Simulation summary

compound  space group  system  functional  remark  result
V_O–2H complex near the interface of m-HfO2(001) on a-SiO2  -  z = 1.5 Å into m-HfO2, with z = 0 at interface 1  HSE06 hybrid DFT  one site in one model; a metastable level; the passivant doesn't stay bonded at the defect; includes a wider rearrangement of the stack; its depth differs with its charge; this method missed its lab check  height of the +4/+3 charge-state transition level above the valence band maximum of monoclinic HfO2 3.14 eV
B–Au pair (neutral atoms, isolated)  -  ΔE = E_pair − ΣE_atom, lowest electronic state identified  scalar-relativistic LDA  not checked against measurements  two-body interaction energy at 1.1 Å separation 22.39 eV; two-body interaction energy at 1.2 Å separation 11.47 eV; two-body interaction energy at 1.3 Å separation 4.671 eV; two-body interaction energy at 1.4 Å separation 0.440 eV; two-body interaction energy at 1.5 Å separation -2.142 eV; two-body interaction energy at 1.6 Å separation -3.651 eV
amorphous phase of In-Ga-Zn-O with 1:3:2 cation stoichiometry  -  O atom (bonded to 2 Ga and 2 Zn at 1.89 to 2.19 Å), melt-quench model no. 5, without defects  r2SCAN with semicore states  such values missed their lab check; a learned potential made the glass; the sign means little, as η is near 1  C_Q(¹⁷O) -1.62 MHz
gaseous InCp⁻  -  doublet, rearranged, anion of: (cyclopentadienyl)indium  ωB97X-D3(BJ)  more diffuse functions might bind the anion more; the ion is at best metastable  ZPE correction 2.224 eV
Cu(acac)2 adsorbed on Al-terminated θ-CuAl2(001) precovered with 10.9 O per nm²  -  1.83 nm² cell, acac: acetylacetonate  optB88-vdW//rev-vdW-DF2  the same calculation in rev-vdW-DF2 missed its lab check on clean surfaces; the surface itself rearranges; the layer rearranges into a lower form than its reference; an adsorbed state may be short-lived; it may split as it lands; a bond is so stretched that an adsorbate may be little more than its pieces; it binds differently on the clean surface  adsorption energy penalty vs. the clean surface (positive = weaker binding) 0.03 eV
iridium  Fm-3m  pair formed by an off-center O_Ir substitutional defect and an interstitial C atom, pair at 1.25 Å in a cell of 108 lattice sites, bridged by 3 host atoms, 3 Ir in the first shell of C, 12 in that of O  r2SCAN meta-GGA  not checked against measurements; may include binding to the vacancy beside O; the interaction reaches far, so further shells and periodic images may matter  binding energy of the complex (positive if association is favoured) 1.180 eV
gaseous Ru(CO)3  -  -  ωB97M-V//PBE0-D3(BJ)  -  ground-state 2S+1 1
amorphous phase of In-Ga-Zn-O with 4:1:1 cation stoichiometry  -  In atom (bonded to 6 O at 2.15 to 2.26 Å), melt-quench model no. 2, without defects  LAK on r2SCAN geometries  such values missed their lab check, which had only other elements; a learned potential made the glass  quadrupole coupling constant C_Q of ¹¹⁵In 196 MHz